- SiN adsorbed on Ru(0001): rev-vdW-DF2 shortest adsorbate-to-substrate N–Ru bond distance 1.99 angstrom, shortest adsorbate-to-substrate Si–Ru bond distance 2.52 angstrom, intramolecular N–Si bond length of the adsorbed species 1.81 angstrom